[HSE06] AsTaTe(001) slab (Immm), 6.4 Å film: calculated VBM–CBM gap = 0.00 eV
[PBEsol] ordered Cs0.5Li0.5Br (Immm): calculated VBM–CBM gap = 4.27 eV